{"compound": "NaCu3O2", "space_group": "P2, monoclinic", "method": "DFT (PBEsol)", "remark": "doubtful", "hole effective mass (harmonic mean over directions) [m0]": 1.684}
{"compound": "CsRb2MnO4", "space_group": "I-4, tetragonal", "method": "DFT (r2SCAN)", "remark": "doubtful", "hole effective mass (harmonic mean over directions) [m0]": 6.144}
{"compound": "Ag2CdSiO4", "space_group": "I-42m, tetragonal", "method": "DFT (r2SCAN)", "remark": "doubtful", "hole effective mass (harmonic mean over directions) [m0]": 1.810}
{"compound": "LaLuO3", "space_group": "P-6m2, hexagonal", "method": "DFT (r2SCAN)", "hole effective mass (harmonic mean over directions) [m0]": 1.811}
{"compound": "Li2TeI6", "space_group": "R-3, rhombohedral", "method": "r²SCAN+D3(BJ)", "hole effective mass (harmonic mean over directions) [m0]": 1.311}
{"compound": "Ca3SbBr3", "space_group": "Pm-3m, cubic", "method": "TASK", "hole effective mass (harmonic mean over directions) [m0]": 0.450}
{"compound": "Ba4Cd2BiAs3", "space_group": "Cm, monoclinic", "method": "r²SCAN+SOC", "remark": "doubtful: the gap is so narrow that the bands may be inverted", "hole effective mass (harmonic mean over directions) [m0]": 0.273}
{"compound": "Ba2Al3GaSe8", "space_group": "Pm, monoclinic", "method": "DFT (r2SCAN)", "hole effective mass (harmonic mean over directions) [m0]": 0.858, "largest normal-mode wavenumber at the simulation cell's Brillouin-zone center [1/cm]": 429.4, "formation energy referenced to the Cccm phases of BaGa2Se4 and BaAl2Se4 [meV atom⁻¹]": 0.853}
{"compound": "ordered Mg0.8Zn0.2O", "space_group": "I4/m, tetragonal", "method": "DFT (PBEsol)", "remark": "doubtful", "hole effective mass (harmonic mean over directions) [m0]": 2.352}
{"compound": "Pb3S2Se", "space_group": "P-3m1, trigonal", "method": "DFT (r2SCAN)", "remark": "doubtful", "hole effective mass (harmonic mean over directions) [m0]": 0.143}
{"compound": "GaAuO3", "space_group": "Cmmm, orthorhombic", "method": "SCAN+rVV10", "hole effective mass (harmonic mean over directions) [m0]": 1.852}
{"compound": "Ba2Sr4Se3Te3", "space_group": "C2/m, monoclinic", "method": "r²SCAN+rVV10", "hole effective mass (harmonic mean over directions) [m0]": 0.453, "formation energy referenced to the R-3m phases of Ba2SeTe and Sr2SeTe [meV atom⁻¹]": 13.53}
{"compound": "Cu2SiS2Se", "space_group": "Imm2", "method": "DFT (PBEsol)", "remark": "doubtful: the gap is so narrow that the bands may be inverted", "hole effective mass (harmonic mean over directions) [m0]": 0.237}
{"compound": "KAuSe", "space_group": "Cmcm, orthorhombic", "method": "MS2", "hole effective mass (harmonic mean over directions) [m0]": 0.842}
{"compound": "PbSi7C8", "space_group": "P-4m2, tetragonal", "method": "r²SCAN+rVV10", "remark": "doubtful", "hole effective mass (harmonic mean over directions) [m0]": 0.797}
{"compound": "Ag2PbGeS2Se2", "space_group": "C2", "method": "DFT (PBEsol)", "hole effective mass (harmonic mean over directions) [m0]": 0.576, "G_VRH [GPa]": 12.82, "E_Hill [GPa]": 34.80, "polycrystalline Poisson's ratio ν (Hill average)": 0.358, "polycrystalline longitudinal sound velocity [km s⁻¹]": 3.014}
{"compound": "MgY2HfO6", "space_group": "R-3, rhombohedral", "method": "r²SCAN-L", "hole effective mass (harmonic mean over directions) [m0]": 1.321}
{"compound": "TlNaTeBr4Cl2", "space_group": "C2, monoclinic", "method": "DFT (PBEsol)", "hole effective mass (harmonic mean over directions) [m0]": 1.062, "G_VRH [GPa]": 3.85, "E_Hill [GPa]": 10.50, "polycrystalline Poisson's ratio ν (Hill average)": 0.365, "polycrystalline longitudinal sound velocity [km s⁻¹]": 2.113}
{"compound": "Ti2Pt2GeSi", "space_group": "R3m, rhombohedral", "method": "rSCAN", "hole effective mass (harmonic mean over directions) [m0]": 0.667}
{"compound": "Rb4ZnP2", "space_group": "R-3m, rhombohedral", "method": "DFT (r2SCAN)", "hole effective mass (harmonic mean over directions) [m0]": 2.034}
{"compound": "AlIn3S2Se4", "space_group": "Cm, monoclinic", "method": "DFT (r2SCAN)", "remark": "doubtful", "hole effective mass (harmonic mean over directions) [m0]": 0.523}
{"compound": "RbScSe2", "space_group": "R-3m, rhombohedral", "method": "WC", "hole effective mass (harmonic mean over directions) [m0]": 0.365}
{"compound": "Mg4Zn4Se3S5", "space_group": "P1, triclinic", "method": "DFT (PBEsol)", "hole effective mass (harmonic mean over directions) [m0]": 0.498, "G_VRH [GPa]": 21.80, "E_Hill [GPa]": 58.57, "largest normal-mode wavenumber at the simulation cell's Brillouin-zone center [1/cm]": 354.0, "formation energy referenced to the Pna21 phases of MgZnS2 and MgZnSe2 [meV atom⁻¹]": 1.394, "polycrystalline Poisson's ratio ν (Hill average)": 0.343}
{"compound": "BaCa2Ta2O8", "space_group": "R3m", "method": "DFT (PBEsol)", "remark": "doubtful", "hole effective mass (harmonic mean over directions) [m0]": 2.787}
{"compound": "AsCrF6", "space_group": "R-3", "method": "DFT (r2SCAN)", "hole effective mass (harmonic mean over directions) [m0]": 3.568, "highest spin moment of any atom [μ_B]": 2.559}
{"compound": "Al2S2Se", "space_group": "I41md", "method": "DFT (r2SCAN)", "hole effective mass (harmonic mean over directions) [m0]": 1.922, "largest normal-mode wavenumber at the simulation cell's Brillouin-zone center [1/cm]": 505.8}
{"compound": "Cs2KLa3Se6", "space_group": "C2/m, monoclinic", "method": "DFT (r2SCAN)", "hole effective mass (harmonic mean over directions) [m0]": 0.689, "largest normal-mode wavenumber at the simulation cell's Brillouin-zone center [1/cm]": 164.5}
{"compound": "Sr3SnO4", "space_group": "Amm2, orthorhombic", "method": "DFT-LDA", "hole effective mass (harmonic mean over directions) [m0]": 0.506}
{"compound": "ordered Cs1.5Rb0.5S", "space_group": "P-4m2, tetragonal", "method": "DFT-LDA", "hole effective mass (harmonic mean over directions) [m0]": 2.033, "G_VRH [GPa]": 5.64, "E_Hill [GPa]": 15.52, "C11 [GPa]": 28.48, "C12 [GPa]": 19.70}
{"compound": "BeZnCd2S2Se2", "space_group": "Pm, monoclinic", "method": "WC", "hole effective mass (harmonic mean over directions) [m0]": 0.336}
{"compound": "wolframite-type MgMoO4", "method": "DFT (PBEsol)", "remark": "doubtful", "hole effective mass (harmonic mean over directions) [m0]": 2.919}
{"compound": "Sr3Sc2O5S", "space_group": "P4/mmm, tetragonal", "method": "DFT (r2SCAN)", "remark": "doubtful", "hole effective mass (harmonic mean over directions) [m0]": 1.050}